DFT results

We ran PBE on MnFeNi6 intermetallic [#123] ((100) in-plane biaxial strain of +1.5%) and found that its c is 7.217 Å, its D_calc is 8.434 g/cm^3, its average distance from each atom to its closest neighbor is 2.496 Å, its min. Mn–1NN distance is 2.514 Å and its longest Mn–neighbour distance in the first coordination sphere is 2.572 Å.